- Si:ZrO<sub>2</sub>, tetragonal P42/nmc, 12.5% cation-site substitution, dopants ordered into adjacent cation planes in turn perpendicular to the polar-phase c axis, stress-free, Zr28Si4O64 cell: DFT-LDA (remark: not checked against measurements) minimum pseudocubic lattice parameter 4.952 angstrom, b<sub>pc</sub> (a<sub>pc</sub> ≤ b<sub>pc</sub> ≤ c<sub>pc</sub>) 5.014 angstrom, longest edge of the pseudocubic cell 5.112 angstrom
- antipolar orthorhombic (Pbca) HfO2 with Ce on 12.5% of the cation sites, stress-free, one quasi-random Hf28Ce4O64 cell: DFT-LDA minimum pseudocubic lattice parameter 5.011 angstrom, b<sub>pc</sub> (a<sub>pc</sub> ≤ b<sub>pc</sub> ≤ c<sub>pc</sub>) 5.057 angstrom, longest edge of the pseudocubic cell 5.212 angstrom
- monoclinic P21/c Hf<sub>0.5</sub>Zr<sub>0.5</sub>O<sub>2</sub> with 6.25% cation-site Mg doping and 3.12% of O sites vacant for charge compensation, clamped to the polar phase's (001) plane at +2% biaxial strain, in its own lowest orientation, one quasi-random Hf15Zr15Mg2O62 cell: DFT-LDA (remark: not checked against measurements) minimum pseudocubic lattice parameter 5.081 angstrom, b<sub>pc</sub> (a<sub>pc</sub> ≤ b<sub>pc</sub> ≤ c<sub>pc</sub>) 5.102 angstrom, longest edge of the pseudocubic cell 5.270 angstrom
- monoclinic P21/c ZrO<sub>2</sub> with 6.25% cation-site Ga doping and 1.56% of O sites vacant for charge compensation, clamped to the polar phase's (111) plane at +3% biaxial strain, in its own lowest orientation, one quasi-random Zr30Ga2O63 cell: GGA-PBEsol (remark: not checked against measurements) minimum pseudocubic lattice parameter 4.983 angstrom, b<sub>pc</sub> (a<sub>pc</sub> ≤ b<sub>pc</sub> ≤ c<sub>pc</sub>) 5.153 angstrom, longest edge of the pseudocubic cell 5.321 angstrom
- P21/c-phase Hf<sub>0.5</sub>Zr<sub>0.5</sub>O<sub>2</sub> with an uncompensated oxygen-vacancy concentration of 3.12% of oxygen sites, clamped to the polar phase's (001) plane at +2% biaxial strain, in its own lowest orientation, one quasi-random Hf16Zr16O62 cell: r²SCAN+rVV10 (remark: not checked against measurements) minimum pseudocubic lattice parameter 5.126 angstrom, b<sub>pc</sub> (a<sub>pc</sub> ≤ b<sub>pc</sub> ≤ c<sub>pc</sub>) 5.142 angstrom, longest edge of the pseudocubic cell 5.352 angstrom
- polar orthorhombic (Pca21) ZrO<sub>2</sub> with Si on 6.25% of the cation sites, clamped to the polar phase's (001) plane at +2% biaxial strain, in its own lowest orientation, one quasi-random Zr30Si2O64 cell: r2SCAN meta-GGA (remark: not checked against measurements; the best-oriented polar phase is strongly distorted) minimum pseudocubic lattice parameter 5.015 angstrom, b<sub>pc</sub> (a<sub>pc</sub> ≤ b<sub>pc</sub> ≤ c<sub>pc</sub>) 5.161 angstrom, longest edge of the pseudocubic cell 5.435 angstrom
- orthorhombic HfO<sub>2</sub> (space group Pbca, antipolar), clamped to the polar phase's (111) plane at -1% biaxial strain, in its own lowest orientation: GGA-PBEsol (remark: not checked against measurements) minimum pseudocubic lattice parameter 4.980 angstrom, b<sub>pc</sub> (a<sub>pc</sub> ≤ b<sub>pc</sub> ≤ c<sub>pc</sub>) 5.027 angstrom, longest edge of the pseudocubic cell 5.201 angstrom
- monoclinic P21/c ZrO<sub>2</sub> with 3.12% cation-site Mg doping and 1.56% of O sites vacant for charge compensation, clamped to the polar phase's (111) plane at 0% biaxial strain, in its own lowest orientation, one quasi-random Zr31MgO63 cell: GGA-PBEsol (remark: not checked against measurements; the monoclinic phase is strongly distorted) minimum pseudocubic lattice parameter 5.086 angstrom, b<sub>pc</sub> (a<sub>pc</sub> ≤ b<sub>pc</sub> ≤ c<sub>pc</sub>) 5.180 angstrom, longest edge of the pseudocubic cell 5.377 angstrom